DFT results

[transition-state theory on ωB97M-V//r2SCAN+rVV10] methylated a-SiO2 slab modeling SiOCH, bearing 2.8 Si-CH3 groups and 1.4 OH groups per nm², reaction HexSH → C6H13S* + H* (by S-H scission, opening one of the surface's Si-O bonds; HexSH = hexanethiol), 1.45 nm² cell, gas at 10 Pa (remark: r2SCAN+rVV10 missed its lab check on sticking probabilities; one patch of a glass that a learned potential made; the slab may have a lower form; with estimated vibrations): log10 of the rate constant from the adsorbed state in s⁻¹ at 250 °C = -7.7
[transition-state theory on ωB97M-V//r2SCAN+rVV10] a-Si3N4 surface bearing 4.3 NH2 groups and 4.3 NH groups per nm², reaction N-[C3H7Cl2Si]* + HfCl4 → N-HfCl3* + [C3H7Cl2Si]Cl at a full inhibitor layer of trichloro(propyl)silane (bound by Si(nPr)Cl3 + H* → SiC3H7Cl2* + HCl; 2.6 per nm²), 1.16 nm² cell, gas at 10 Pa (remark: not checked against measurements; a higher saddle may lie on the way; its edge-sharing tetrahedra may be unusually reactive; one patch of a glass that a learned potential made; the slab has a lower form; with estimated vibrations): log10 of the rate constant from the adsorbed state in s⁻¹ at 250 °C = -15.4